In5P2As2Sb in Imm2, no. 44 / PBEsol / formation enthalpy -0.16 eV atom⁻¹
MnKCsF2Cl4 in I-4m2, no. 119 / WC / formation enthalpy -1.87 eV atom⁻¹